We ran PBE+D3(BJ) on Ta2W2Se7S in Cm ((1,1) superlattice) and found that its E_f is -0.72 eV atom⁻¹.
When an ultrathin sheet of SnBiSbTe4 (two monolayers stacked with a 180° twist, tellurium above bismuth) is calculated with LDA (remark: doubtful), the IP is 5.06 eV.
We ran PBEsol on a sheet of WTe2 and found that its IP is 4.77 eV.
When SnPbGeSi in P-4m2 ((2,2) superlattice) is calculated with SevenNet-0 (machine-learned potential), the mean atomic volume is 30.7 Å3/atom.
When NbSiC2 in P63mc is calculated with PET-OMat-S (machine-learned potential), the Hill shear modulus is 82.73 GPa, the Hill-averaged Young's modulus is 216.1 GPa, the elastic stiffness coefficient c11 is 323.5 GPa, the elastic stiffness coefficient c12 is 113.0 GPa, the elastic stiffness coefficient c13 is 109.2 GPa and the elastic stiffness coefficient c33 is 361.9 GPa.
We ran r2SCAN on ZrTaW in Imma and found that its mean atomic volume is 19.0 Å3/atom.
We ran PBE+D3(BJ) on an ultrathin sheet of Sb2Se2Te (2L, θ = 180°, Se atop Se) and found that its interlayer binding energy of the bilayer is 0.220 J/m².
When an ultrathin sheet of Bi2Se3 (2L, θ = 180°, Se atop Se) is calculated with r2SCAN+rVV10, the IP is 5.96 eV.